Simulation summary

crystal  system  theory  remark  fluorine–molybdenum bond length [Å]  shortest accepted hydrogen-bond distance r(H···A) with O as donor [Å]  Δz above the uppermost heavy atom of the adsorbate-free surface [Å]
amorphous Al₂O₃ with a surface OH density of 7.2 nm⁻²  F atom (in F5Mo; bonded to Mo; accepting 2 H bonds from O) of reacted MoF6 (split into F5MoO (with O from the slab, with no bond to the surface) and F (on Al)), coverage 0.90 × 10¹⁴ cm⁻²  r2SCAN+rVV10  one small patch, and a learned potential made the glass; the surface is metastable, as it has a lower form; includes a rearrangement of the slab; other products may be lower  2.11  1.57  0.2